Calculated properties

compound, space group, theory, result
B2O6SrTl, "R-3, #148", DFT (PBEsol), theoretical density 5.258 g/cm3; nearest-neighbor distance averaged over all atoms 1.572 angstrom; a-axis lattice constant 5.059 angstrom; c lattice constant 17.51 angstrom; mean distance d_avg of the 6 nearest atoms from the Tl site 2.244 angstrom
InPdSb4, "P4/mmm, #123", DFT (r2SCAN), theoretical density 7.076 g/cm3; nearest-neighbor distance averaged over all atoms 2.908 angstrom; a-axis lattice constant 4.570 angstrom; c lattice constant 7.958 angstrom; mean distance d_avg of the 8 nearest atoms from the In site 3.233 angstrom